1. Ta (Im-3m): r2SCAN+D3 magnetic moment 0.0 μB/atom